Computed values

## Ag2ZnSiO4 (space group P2/c)
r2SCAN results
mass per unit volume: 5.78 g/cm^3
atomisation energy per atom: 4.49 eV per atom

## SmOs3B2 (space group P6/mmm)
r2SCAN results
mass per unit volume: 15.21 g/cm^3
ΔE vs. competing phases: 100 meV/atom
density of states at the Fermi energy: 0.45 per eV per atom

## Na2SnO6H6 (space group R-3)
r2SCAN+rVV10 results
mass per unit volume: 3.19 g/cm^3
ΔE vs. competing phases: 9 meV/atom
atomisation energy per atom: 3.91 eV per atom
measured: density 3.06 g/cm³

## CsBS2 (space group I4/mcm)
r2SCAN results
mass per unit volume: 2.57 g/cm^3
ΔE vs. competing phases: 56 meV/atom
atomisation energy per atom: 4.18 eV per atom

## NbWO6H (space group P1)
r2SCAN+rVV10 results
mass per unit volume: 5.93 g/cm^3
ΔE vs. competing phases: 22 meV/atom
atomisation energy per atom: 6.18 eV per atom

## PtLu2 (space group Pnma)
r2SCAN results
mass per unit volume: 13.06 g/cm^3
ΔE vs. competing phases: -57 meV/atom
atomisation energy per atom: 5.83 eV per atom
density of states at the Fermi energy: 0.79 per eV per atom

## ordered Cs0.4K1.6UO4 (space group I4/mmm)
r2SCAN+rVV10 results
mass per unit volume: 5.49 g/cm^3
ΔE vs. competing phases: 0 meV/atom
atomisation energy per atom: 5.62 eV per atom

## Al2TiSc (space group I4/mmm)
r2SCAN results
mass per unit volume: 3.42 g/cm^3
atomisation energy per atom: 4.42 eV per atom
density of states at the Fermi energy: 0.42 per eV per atom

## Al3PdNb2 (space group P63/mmc)
r2SCAN+rVV10 results
mass per unit volume: 6.66 g/cm^3
ΔE vs. competing phases: -64 meV/atom
atomisation energy per atom: 5.51 eV per atom
density of states at the Fermi energy: 0.23 per eV per atom

## CuHfTaS5 (space group P21/m)
r2SCAN+rVV10 results
mass per unit volume: 5.89 g/cm^3
ΔE vs. competing phases: 37 meV/atom
atomisation energy per atom: 5.53 eV per atom

## Y2CaGe2Te2 (space group R-3m)
r2SCAN+rVV10 results
mass per unit volume: 5.53 g/cm^3
ΔE vs. competing phases: 74 meV/atom
atomisation energy per atom: 4.73 eV per atom
density of states at the Fermi energy: 0.28 per eV per atom

## ordered Sr0.5Ca0.5AgI3 (space group R-3)
r2SCAN results
mass per unit volume: 4.48 g/cm^3
ΔE vs. competing phases: 48 meV/atom
atomisation energy per atom: 2.94 eV per atom

## Tl2HgAu4 (space group R-3m)
PBEsol results
mass per unit volume: 15.41 g/cm^3
density of states at the Fermi energy: 0.37 per eV per atom

## Zr3C (space group P63/mmc)
r2SCAN results
mass per unit volume: 6.30 g/cm^3
ΔE vs. competing phases: 53 meV/atom
atomisation energy per atom: 6.67 eV per atom
density of states at the Fermi energy: 0.50 per eV per atom

## MoTi4B2 (space group P2/m)
r2SCAN results
mass per unit volume: 5.60 g/cm^3
atomisation energy per atom: 5.75 eV per atom
density of states at the Fermi energy: 0.833 per eV per atom

## PtB (space group P63/mmc)
r2SCAN results
mass per unit volume: 14.13 g/cm^3
atomisation energy per atom: 6.08 eV per atom
density of states at the Fermi energy: 0.069 per eV per atom
measured: PtB (hexagonal, P63/mmc): density 17.25 g/cm³ (theoretical density)

## AuSiP (space group R3m)
optB86b-vdW results
mass per unit volume: 6.98 g/cm^3
ΔE vs. competing phases: -81 meV/atom

## AlLuB4 (space group Cmmm)
r2SCAN results
mass per unit volume: 6.94 g/cm^3
ΔE vs. competing phases: -39 meV/atom
atomisation energy per atom: 5.96 eV per atom
density of states at the Fermi energy: 0.10 per eV per atom

## Ti3GeN2 (space group R3m)
r2SCAN results
mass per unit volume: 5.82 g/cm^3
ΔE vs. competing phases: 34 meV/atom
atomisation energy per atom: 6.08 eV per atom
density of states at the Fermi energy: 0.40 per eV per atom

## TaO2I (space group Cmcm)
rev-vdW-DF2 results
mass per unit volume: 7.33 g/cm^3
ΔE vs. competing phases: -21 meV/atom

## AlIBr4 (space group C2/m)
rev-vdW-DF2 results
mass per unit volume: 3.53 g/cm^3

## RbGeCl3 (space group R3m)
r2SCAN+rVV10 results
mass per unit volume: 2.98 g/cm^3
ΔE vs. competing phases: 36 meV/atom
atomisation energy per atom: 3.29 eV per atom

## Hg3OCl (space group P-1)
r2SCAN+rVV10 results
mass per unit volume: 9.09 g/cm^3
ΔE vs. competing phases: 69 meV/atom
atomisation energy per atom: 1.70 eV per atom
measured: Hg3OCl (poyarkovite, C2/c): density 9.88 g/cm³ (X-ray density)

## TcZrHf (space group Cmcm)
r2SCAN results
mass per unit volume: 10.58 g/cm^3
atomisation energy per atom: 6.46 eV per atom
density of states at the Fermi energy: 0.629 per eV per atom

## SbI3 (space group C2/m)
r2SCAN results
mass per unit volume: 4.66 g/cm^3
ΔE vs. competing phases: 19 meV/atom
atomisation energy per atom: 1.95 eV per atom
measured: SbI3 (R-3): density 4.92 g/cm³ (290 K), cohesive energy 1.73 eV per atom (heats of formation)

## Au3BaGe (space group P4mm)
r2SCAN results
mass per unit volume: 11.28 g/cm^3
ΔE vs. competing phases: 25 meV/atom
atomisation energy per atom: 3.79 eV per atom
density of states at the Fermi energy: 0.38 per eV per atom

## elpasolite CrNaK2F6
r2SCAN+U results
mass per unit volume: 3.17 g/cm^3
ΔE vs. competing phases: -43 meV/atom

## beta-Ga2O3 (space group C2/m)
r2SCAN+rVV10 results
mass per unit volume: 5.98 g/cm^3
atomisation energy per atom: 5.07 eV per atom
measured: density 5.95 g/cm³ (β), cohesive energy 4.94 eV per atom (heats of formation)

## Cs2LiAlF6 (space group P-3m1)
r2SCAN results
mass per unit volume: 4.16 g/cm^3
ΔE vs. competing phases: -15 meV/atom
atomisation energy per atom: 4.64 eV per atom

## IrLi2As (space group F-43m)
PBE results
mass per unit volume: 8.78 g/cm^3
ΔE vs. competing phases: 136 meV/atom
atomisation energy per atom: 3.79 eV per atom
density of states at the Fermi energy: 0.53 per eV per atom

## NaLi3Ge2 (space group P63/mmc)
r2SCAN results
mass per unit volume: 2.78 g/cm^3
ΔE vs. competing phases: 64 meV/atom
atomisation energy per atom: 2.55 eV per atom
density of states at the Fermi energy: 0.27 per eV per atom

## C3H3O3N3 (space group R32)
optB86b-vdW results
mass per unit volume: 1.78 g/cm^3
ΔE vs. competing phases: 10 meV/atom